SiH4 adsorbed on Si-terminated IrSi(011) (axes b < a < c) precovered with 4.4 PF3 per nm², 1.57 nm² cell by rev-vdW-DF2 (remark: this method missed its lab check on clean surfaces) => adsorption energy E_ads (negative = bound) -0.24 eV
SiH4 adsorbed on Si-terminated NbSi2(10-12) precovered with 7.8 CH3 per nm², 1.53 nm² cell by RPBE//rev-vdW-DF2 (remark: the same calculation in rev-vdW-DF2 missed its lab check on clean surfaces; the surface itself rearranges; the layer rearranges into a higher form than its reference, and a lower one may exist; may include a further rebuilding of the surface) => adsorption energy E_ads (negative = bound) 0.62 eV
EtOH adsorbed on hydroxylated tetragonal SrTiO3(001), SrO-ended, with 3.3 OH that bridge two Sr and 3.3 lattice OH per nm², coverage 0.83 per nm², intact by HSE06-D3//r2SCAN+rVV10 (remark: not checked against measurements; the real surface's reconstruction is left out; the surface is metastable, as it has a lower form; at best metastable, as a reacted form is lower in r2SCAN+rVV10) => adsorption energy (negative if bound) -1.11 eV
HCl adsorbed on Al-terminated D023-ZrAl3(110) by RPBE//rev-vdW-DF2 (remark: the same calculation in rev-vdW-DF2 missed its lab check) => adsorption energy E_ads (negative = bound) -0.04 eV
aniline adsorbed on Si(111), with one OH on each top Si atom, coverage 0.87 per nm², intact by rev-vdW-DF2//r2SCAN+rVV10 (remark: not checked against measurements; an idealized termination) => adsorption energy (negative if bound) -0.81 eV
(CH3)3CNH2* on Al-terminated Al3Ta(110) precovered with 17.2 Al*/nm², 1.4 nm² cell by r2SCAN+rVV10//rev-vdW-DF2 (remark: the same calculation in rev-vdW-DF2 missed its lab check on clean surfaces) => adsorption energy E_ads (negative = bound) -1.02 eV, ΔΔE_ads vs. clean surface (positive = weaker binding) 0.24 eV
SiMe3Cl adsorbed on bare TiC(100), coverage 0.82 per nm², intact by r2SCAN+rVV10 (remark: this method missed its lab check; at best metastable, as a reacted form is lower in r2SCAN+rVV10) => adsorption energy (negative if bound) -0.63 eV
H2 adsorbed on Al-terminated γ-TiAl(110) precovered with 4.4 N(CH3)2 per nm², 1.37 nm² cell by RPBE//rev-vdW-DF2 (remark: the same calculation in rev-vdW-DF2 missed its lab check on clean surfaces) => adsorption energy E_ads (negative = bound) 0.12 eV, ΔΔE_ads vs. clean surface (positive = weaker binding) 0.12 eV
I adatom on the Ir(111) surface with an initial CO areal density of 7.8 nm⁻², 1.03 nm² cell by rev-vdW-DF2 (remark: this method missed its lab check on clean surfaces; the layer rearranges into a higher form than its reference, and a lower one may exist) => adsorption energy E_ads (negative = bound) -2.72 eV, ΔΔE_ads vs. clean surface (positive = weaker binding) 0.41 eV
NO on CH2CHCHCH2-precovered Mo(110) (1.8 CH2CHCHCH2/nm²), 1.12 nm² cell by rev-vdW-DF2 (remark: this method missed its lab check on clean surfaces; the layer rearranges into a lower form than its reference) => adsorption energy E_ads (negative = bound) -3.91 eV, ΔΔE_ads vs. clean surface (positive = weaker binding) -0.09 eV
Ru(chd)(CO)3 adsorbed on Ru(10-15) precovered with 5.9 NH per nm², 1.69 nm² cell, chd: 1,3-cyclohexadiene by optB88-vdW//rev-vdW-DF2 (remark: the same calculation in rev-vdW-DF2 missed its lab check on clean surfaces; the layer rearranges into a higher form than its reference, and a lower one may exist; an adsorbed state may be short-lived; the search may have missed a lower arrangement of the layer) => adsorption energy E_ads (negative = bound) -2.75 eV
Sn(NMe2)4 adsorbed on Ge(100)-(2×1), with one OH and one H on each dimer, and every OH on the same side of the row, coverage 0.78 per nm², intact by rev-vdW-DF2//r2SCAN+rVV10 (remark: not checked against measurements; at best metastable, as a reacted form is lower in r2SCAN+rVV10) => adsorption energy (negative if bound) -1.00 eV
adsorbed (CH3)2NNH2 on Rh(111) bearing 1.3 preadsorbed 1,1,1,5,5,5-hexafluoroacetylacetonate (hfac) groups per nm², 1.57 nm² cell, hfac: hexafluoroacetylacetonate by r2SCAN+rVV10//rev-vdW-DF2 (remark: the same calculation in rev-vdW-DF2 missed its lab check on clean surfaces; the slab's lower magnetic state isn't used) => adsorption energy E_ads (negative = bound) -2.46 eV
adsorbed NH2 on fluorinated bixbyite-phase In2O3(111) with an F density of 10.1 nm⁻², coverage 0.56 per nm², intact by r2SCAN+rVV10 (remark: not checked against measurements; a self-trapped state could be lower; the gap nearly closes, so it's sensitive to the cell and method; one of several forms of this termination; a bond of the surface opens) => adsorption energy (negative if bound) -1.28 eV
adsorbed CF2 on clean IrO2(110), coverage 0.83 per nm², intact by r2SCAN+rVV10 (remark: this method missed its lab check; the thin slab distorts; at best metastable, as a reacted form is lower in r2SCAN+rVV10) => adsorption energy (negative if bound) -3.77 eV
adsorbed SF6 on bare Cu(100), coverage 0.99 per nm², intact by rev-vdW-DF2 (remark: the same calculation in r2SCAN+rVV10 missed its lab check; at best metastable, as a reacted form is lower in r2SCAN+rVV10) => adsorption energy (negative if bound) -0.18 eV
HCN* on Si-terminated TaSi2(10-12) precovered with 7.9 Si*/nm², 1.53 nm² cell by RPBE//rev-vdW-DF2 (remark: the same calculation in rev-vdW-DF2 missed its lab check on clean surfaces) => adsorption energy E_ads (negative = bound) -0.77 eV, ΔΔE_ads vs. clean surface (positive = weaker binding) 0.48 eV
Cu(hfac)(cod) adsorbed on Al-terminated θ-CuAl2(001) precovered with 1.6 CH3CH(CH2)CH3 per nm², 1.83 nm² cell, cod: 1,5-cyclooctadiene, hfac: hexafluoroacetylacetonate by rev-vdW-DF2 (remark: this method missed its lab check on clean surfaces; the surface itself rearranges; an adsorbed state may be short-lived; it may split as it lands; the layer has a lower arrangement that the search missed) => adsorption energy E_ads (negative = bound) -3.43 eV
Mo(CO)6 on chlorinated m-HfO2(-111) with 2.3 on-top and 6.9 bridge-bonded Cl per nm², coverage 0.76 per nm², intact by RPBE-D3//r2SCAN+rVV10 (remark: not checked against measurements) => adsorption energy (negative if bound) -0.45 eV
AlHF2* on Al/Ru-terminated RuAl(110) by r2SCAN+rVV10//rev-vdW-DF2 (remark: the same calculation in rev-vdW-DF2 missed its lab check; the slab's lower magnetic state isn't used) => adsorption energy E_ads (negative = bound) -3.07 eV, formation energy with Al(s), HF(g) and H2(g) as reference states -5.24 eV
acetic acid adsorbed on α-cristobalite SiO2(101) with 4.9 OCH3 per nm², coverage 0.61 per nm², intact by rev-vdW-DF2//r2SCAN+rVV10 (remark: not checked against measurements; distant slab atoms move, so it may depend on the cell's size) => adsorption energy (negative if bound) -0.50 eV
CH3CH(CH3)NCHCHNC(CH2)CH3 adsorbed on the Al-terminated NiAl(100) surface by RPBE//rev-vdW-DF2 (remark: the same calculation in rev-vdW-DF2 missed its lab check) => adsorption energy E_ads (negative = bound) -2.80 eV, formation energy E_f with respect to gaseous CH4, NH3 and H2 8.04 eV
PH3 adsorbed on hydroxylated monoclinic ZrO2(001), with 7.5 bridging OH per nm², coverage 0.93 per nm², intact by ωB97M-V//r2SCAN+rVV10 (remark: not checked against measurements) => adsorption energy (negative if bound) -0.52 eV
ethanethiol adsorbed on clean GaP(110), coverage 0.80 per nm², intact by HSE06-D3//r2SCAN+rVV10 (remark: the same calculation in r2SCAN+rVV10 missed its lab check) => adsorption energy (negative if bound) -1.24 eV